{"formula": "BaPd6As2", "sg": "P4/mmm", "xc": "r²SCAN", "spectral extent of optical hyperbolicity [eV]": 0.00, "mean ε2 over 800–2500 nm (interband only, no Drude term)": 38}
{"formula": "Mg4Au5Sb", "sg": "P4/mmm", "xc": "r²SCAN", "spectral extent of optical hyperbolicity [eV]": 0.00, "mean ε2 over 800–2500 nm (interband only, no Drude term)": 70}
{"formula": "Ac2HgO2", "sg": "I4/mmm", "xc": "r²SCAN+rVV10", "spectral extent of optical hyperbolicity [eV]": 0.23, "mean ε2 over 800–2500 nm (interband only, no Drude term)": 9.8}
{"formula": "Pt2InGa", "sg": "Pmmn", "xc": "r²SCAN", "spectral extent of optical hyperbolicity [eV]": 0.00, "mean ε2 over 800–2500 nm (interband only, no Drude term)": 20}
{"formula": "Pd2MnIn", "sg": "P4/mmm", "xc": "r²SCAN", "spectral extent of optical hyperbolicity [eV]": 0.00, "mean ε2 over 800–2500 nm (interband only, no Drude term)": 27}
{"formula": "Nb4RhPt3", "sg": "C2/m", "xc": "r²SCAN", "spectral extent of optical hyperbolicity [eV]": 0.00, "mean ε2 over 800–2500 nm (interband only, no Drude term)": 25}
{"formula": "Mg5Bi", "sg": "R32", "xc": "r²SCAN", "spectral extent of optical hyperbolicity [eV]": 0.00, "mean ε2 over 800–2500 nm (interband only, no Drude term)": 65}
{"formula": "Sc2Pt2Ga", "sg": "C2/c", "xc": "r²SCAN", "spectral extent of optical hyperbolicity [eV]": 0.00, "mean ε2 over 800–2500 nm (interband only, no Drude term)": 43}
{"formula": "Y2MgSe3", "sg": "I4/mmm", "xc": "r²SCAN", "spectral extent of optical hyperbolicity [eV]": 0.32, "mean ε2 over 800–2500 nm (interband only, no Drude term)": 11}
{"formula": "LaC", "sg": "C2/m", "xc": "r²SCAN", "spectral extent of optical hyperbolicity [eV]": 0.00, "mean ε2 over 800–2500 nm (interband only, no Drude term)": 29}
{"formula": "LaCu2Zn10", "sg": "Fmmm", "xc": "r²SCAN", "spectral extent of optical hyperbolicity [eV]": 0.00, "mean ε2 over 800–2500 nm (interband only, no Drude term)": 52}
{"formula": "Zr2Ti5NbCo2", "sg": "P4/mbm", "xc": "r²SCAN", "spectral extent of optical hyperbolicity [eV]": 0.00, "mean ε2 over 800–2500 nm (interband only, no Drude term)": 53}
{"formula": "TiAg3Zn12", "sg": "P4/mmm", "xc": "r²SCAN", "spectral extent of optical hyperbolicity [eV]": 0.00, "mean ε2 over 800–2500 nm (interband only, no Drude term)": 67}
{"formula": "Sc6CP2S3", "sg": "C2/m", "xc": "r²SCAN", "spectral extent of optical hyperbolicity [eV]": 0.00, "mean ε2 over 800–2500 nm (interband only, no Drude term)": 3.1}
{"formula": "HfTi3C2Sb2", "sg": "P3m1", "xc": "r²SCAN", "spectral extent of optical hyperbolicity [eV]": 0.00, "mean ε2 over 800–2500 nm (interband only, no Drude term)": 32}
{"formula": "Y2RhAu3Ga4", "sg": "P-4m2", "xc": "r²SCAN", "spectral extent of optical hyperbolicity [eV]": 0.00, "mean ε2 over 800–2500 nm (interband only, no Drude term)": 32}
{"formula": "Ca5Zn6", "sg": "Cmmm", "xc": "r²SCAN", "spectral extent of optical hyperbolicity [eV]": 0.00, "mean ε2 over 800–2500 nm (interband only, no Drude term)": 31}
{"formula": "LaRhGa2", "sg": "Cmcm", "xc": "r²SCAN", "spectral extent of optical hyperbolicity [eV]": 0.00, "mean ε2 over 800–2500 nm (interband only, no Drude term)": 31}
{"formula": "Ca2RhPd3Sn4", "sg": "P-4m2", "xc": "r²SCAN", "spectral extent of optical hyperbolicity [eV]": 0.00, "mean ε2 over 800–2500 nm (interband only, no Drude term)": 38}
{"formula": "Mg7Rh", "sg": "R-3m", "xc": "r²SCAN", "spectral extent of optical hyperbolicity [eV]": 0.00, "mean ε2 over 800–2500 nm (interband only, no Drude term)": 36}
{"formula": "Pd6SbTe2", "sg": "I4mm", "xc": "r²SCAN", "spectral extent of optical hyperbolicity [eV]": 0.00, "mean ε2 over 800–2500 nm (interband only, no Drude term)": 40}
{"formula": "Ag3Au2Zn8", "sg": "R-3m", "xc": "r²SCAN", "spectral extent of optical hyperbolicity [eV]": 0.00, "mean ε2 over 800–2500 nm (interband only, no Drude term)": 45}
{"formula": "Sr2Pt3Zn4Al", "sg": "P-4m2", "xc": "r²SCAN", "spectral extent of optical hyperbolicity [eV]": 0.00, "mean ε2 over 800–2500 nm (interband only, no Drude term)": 39}
{"formula": "Sr2In5Al3", "sg": "P-4m2", "xc": "r²SCAN", "spectral extent of optical hyperbolicity [eV]": 0.11, "mean ε2 over 800–2500 nm (interband only, no Drude term)": 25}
{"formula": "SmNiGa2", "sg": "Cmmm", "xc": "r²SCAN", "spectral extent of optical hyperbolicity [eV]": 0.00, "mean ε2 over 800–2500 nm (interband only, no Drude term)": 25}
{"formula": "Rh3GeBi2", "sg": "Cmc21", "xc": "r²SCAN", "spectral extent of optical hyperbolicity [eV]": 0.00, "mean ε2 over 800–2500 nm (interband only, no Drude term)": 42}
{"formula": "MgAg3Zn4", "sg": "Immm", "xc": "r²SCAN", "spectral extent of optical hyperbolicity [eV]": 0.00, "mean ε2 over 800–2500 nm (interband only, no Drude term)": 18}
{"formula": "La2Pd8B", "sg": "Amm2", "xc": "r²SCAN", "spectral extent of optical hyperbolicity [eV]": 0.00, "mean ε2 over 800–2500 nm (interband only, no Drude term)": 33}
{"formula": "HoPdGa2", "sg": "Cmcm", "xc": "r²SCAN", "spectral extent of optical hyperbolicity [eV]": 0.00, "mean ε2 over 800–2500 nm (interband only, no Drude term)": 28}
{"formula": "Ca3Pt2Zn2P4", "sg": "P-3m1", "xc": "r²SCAN", "spectral extent of optical hyperbolicity [eV]": 0.52, "mean ε2 over 800–2500 nm (interband only, no Drude term)": 4.6}
{"formula": "Ta2GeC", "sg": "R3m", "xc": "r²SCAN", "spectral extent of optical hyperbolicity [eV]": 0.00, "mean ε2 over 800–2500 nm (interband only, no Drude term)": 33}
{"formula": "Pt2GaGe", "sg": "Pmmn", "xc": "r²SCAN", "spectral extent of optical hyperbolicity [eV]": 0.25, "mean ε2 over 800–2500 nm (interband only, no Drude term)": 13}